Calculated properties

second transition state in the aqueous oxidation of the Si-C bond of Si(OH)3-CH3 (a cluster model of a low-k organosilicate) by H2O2, 3 further explicit waters, etchant at 1 mol/L, multistep oxidation; at this point: C-O forms, Si-C breaks and O-O breaks by B3LYP-D4/C-PCM → Si-C distance (bond to the leaving group) 1.990 Å, magnitude of the imaginary frequency 551 cm-1
wurtzite Al0.67Sc0.33N(0001) capacitor with short-circuited Rh(110) electrodes, thickness 8 cation planes, cation-ordered alloy (zigzag chains of the less abundant cation), fcc-Rh strained in plane to the ferroelectric, atomically sharp interfaces, monodomain by TASK on r2SCAN+rVV10 geometries (remark: the same calculation in HSE06 missed its lab check; the electrode is strained by up to 5.0%) → electron barrier (interface that the polarization points away from) 2.40 eV, electron barrier (interface that the polarization points toward) 1.38 eV, hole barrier (interface that the polarization points away from) 1.29 eV, hole barrier (interface that the polarization points toward) 2.31 eV
amorphous TiO2 film surface with an areal OH density of 4.1/nm², reaction [C4H10O3P]H* + HfCl4 → [C4H10O3P]HfCl3* + HCl at a full inhibitor layer of butylphosphonic acid (bound by BuPO3H2 + OH* → PC4H10O3* + H2O; 3.4 per nm²), surface cell area 1.46 nm², p = 10 Pa by transition-state theory on r2SCAN+rVV10 (remark: not checked against measurements; an unconfirmed saddle; one patch of a glass that a learned potential made; with estimated vibrations) → Arrhenius activation energy of the reaction from the adsorbed state (250 °C) 0.91 eV, log10 of the prefactor of the reaction from the adsorbed state in s⁻¹ (250 °C) 13.1, log10 of the rate constant of the reaction from the adsorbed state in s⁻¹ (250 °C) 4.3, log10 of the reaction probability per collision (250 °C) 0.0
amorphous In-Ga-Zn oxide (In:Ga:Zn = 1:3:6), Ga atom (neighbours O at 1.80, 1.85, 1.85 and 1.88 Å; nearest metal Zn at 2.94 Å; 2.54 Å from the defect) at interstitial H (charge 0; as H on metal; nearest metals Zn at 1.7 Å, Zn at 1.7 Å, Ga at 2.5 Å, Zn at 2.9 Å and In at 3.4 Å) by LAK on r2SCAN geometries (remark: a learned potential made the glass; the structure isn't a minimum in HSE06; the isotropic part lacks core polarization; this form is never the stable one in HSE06) → isotropic ⁶⁹Ga hyperfine coupling -34.7 MHz, principal ⁶⁹Ga hyperfine value (smallest in size) -33.8 MHz, principal ⁶⁹Ga hyperfine value (middle in size) -34.7 MHz, principal ⁶⁹Ga hyperfine value (largest in size) -35.6 MHz
α-Al2O3 in R-3c, Co_{i}, N↑ − N↓ equivalent to 1 μB at q = 0 and 0 μB at q = -1 by DFT-HSE06 (remark: one charge is never the lowest (negative U); a lower electronic state was found; such energies were too low in their lab check) → vertical photoionization energy (electron release from charge -1) 2.79 eV, vertical emission energy if radiative (hole capture at charge -1) 5.33 eV
amorphous InGaZnO4, In atom (neighbours O at 2.12, 2.15, 2.24 and 2.44 Å; nearest metal Ga at 2.96 Å; 2.63 Å from the defect) with the most spin in its sphere at an O vacancy holding one H (charge 0; as H on metal; the missing O was bonded to 1 Ga and 2 Zn; nearest metals Ga at 1.7 Å, Zn at 2.1 Å, In at 2.6 Å, Zn at 3.0 Å and Zn at 3.4 Å) by LAK on r2SCAN geometries (remark: a learned potential made the glass; this form is never the stable one in HSE06) → net s spin on the atom (in its PAW sphere) 0.246 electrons, net p spin on the atom (in its PAW sphere) 0.076 electrons, net d spin on the atom (in its PAW sphere) -0.009 electrons
α-quartz SiO2(0001) with 9.7 × 10¹⁴ F atoms/cm², etch step (*O)2SiF2 + HCl(g) → (*O)SiClF2 + *OH (HCl breaking the Si-O back bond), lateral cell size: 1.44 nm² by r2SCAN+rVV10 → change in the cell's outward dipole (at the transition state, from the surface before the step) -0.18 e Å, change in the cell's outward dipole (with the products adsorbed, from the surface before the step) 0.04 e Å
the gas-phase dissociative electron attachment e⁻ + Lu(OH)3 → Lu(OH)2⁻ + OH by r2SCAN-D4//ωB97X-D3(BJ) (remark: not checked against measurements) → thermochemical threshold energy at 0 K 4.29 eV
Os2Al3 in I4/mmm by DFT-r2SCAN (remark: not checked against measurements) → ballistic conductance per area (across the (001) plane) 0.231 ×10¹⁵ S/m², ballistic conductance per area (across the (100) plane) 0.535 ×10¹⁵ S/m², ballistic conductance per area (across the (110) plane) 0.561 ×10¹⁵ S/m², ballistic conductance per area (across the (101) plane) 0.526 ×10¹⁵ S/m², ballistic conductance per area (across the (111) plane) 0.557 ×10¹⁵ S/m², ballistic conductance per area (mean over all planes) 0.470 ×10¹⁵ S/m²
gas-phase dissociative ionization e⁻ + HfMeF2 → HfF2 + CH3⁺ + 2 e⁻ by PBE0-D3(BJ)//ωB97X-D3(BJ) (remark: not checked against measurements; the spin-orbit correction may lower a closed shell slightly too much) → thermochemical threshold energy at 0 K 13.15 eV
an O vacancy holding one H in amorphous In-Ga-Zn oxide (In:Ga:Zn = 1:1:2), Fermi level at the conduction band minimum, against ½O2 and ½H2 by HSE06 (relaxed in HSE06) (remark: a learned potential made the glass; not checked against measurements) → standard deviation over sites of the formation energy (charge +1) 0.36 eV
wurtzite CdS, Cu_{Cd}, Δμ_i = 0 for all elements, relative to the elemental phases by r2SCAN+rVV10 with HSE06 band edges + a polaron self-interaction correction (remark: not checked against measurements) → formation energy with Fermi level in mid gap 1.50 eV, most stable charge with Fermi level in mid gap 0.00 e